Compound & Symmetry & Case & Method & Change in volume [%] \\
\hline
Al10MoW & P312, trigonal & P = 8 GPa & r2SCAN & -5.127 \\
TiPbO2Te & I4mm, tetragonal & P = 5 GPa & PBEsol & -5.203 \\